Computed values

* (001) RbAuSeS2 surface [C2/c], 13.7 Å thick film: sX-LDA conduction band minimum below the vacuum level 3.25 eV
* Y3PdZn2 [P4/mmm], neutral Pd vacancy (VPd), supercell size: 24 atoms, reference: pure elements: DFT-PBEsol E_f 2.33 eV
* B2 CoGa, substitutional Na impurity at the Ga site (NaGa), sublattice concentration 1/16: MS-PBEl (remark: doubtful: it includes the strain energy of another functional's geometry) energy of substitution 2.34 eV
* (100) FeRhPd surface [P4/nmm], 6.7 Å thick film: DFT-r2SCAN density of states N(E) averaged over approximately E_F ± 0.2 eV 0.779 states/eV per atom, spin polarization near the Fermi level -27.80 %, largest local magnetic moment (spin contribution) 3.350 μB
* CaCoF5 [C2/c], substitutional Bi impurity at the Ca site (BiCa), sublattice concentration 1/4: DFT-r2SCAN (remark: not the ground state) net spin magnetization integrated over the cell 15 μB, largest local magnetic moment (spin contribution) 3.070 μB
* MoCrPt14 [P4/mmm], neutral Pt vacancy (VPt) (site 2 of 5), periodic cell with 32 atoms: DFT-r2SCAN mean outward NN displacement Δr around the defect -0.044 angstrom, maximum host-atom displacement Δr_max 0.065 angstrom
* Mg3Rh3In [R-3m], neutral Rh-on-Mg antisite defect (RhMg), supercell size: 28 atoms, reference: pure elements: DFT-PBEsol E_f 1.91 eV
* BaCuF6 [R-3m]: DFT-PBEsol magnetic moment 0.12 Bohr magnetons per atom
* (11-20) CdSnAsSb surface [R3m], 6.7 Å thick film: DFT-r2SCAN density of states N(E) averaged over approximately E_F ± 0.2 eV 0.278 states/eV per atom
* Rb5AgO2Te [P4/mmm], neutral Te-on-Ag antisite defect (TeAg), periodic cell with 36 atoms: DFT-PBEsol net spin magnetization integrated over the cell 1 μB, largest local magnetic moment (spin contribution) 0.228 μB
* (11-20) HfTeH2 surface [R3m], 5.3 Å thick film: DFT-HSE06 theoretical VBM–CBM gap 1.49 eV
* (11-20) TiNb3CN3 surface [R3m], 7.7 Å thick film: DFT-HSE06 density of states N(E) averaged over approximately E_F ± 0.2 eV 0.261 states/eV per atom